Na5LiB6O12 in C2 | r²SCAN | calculated energy gap: 4.91 eV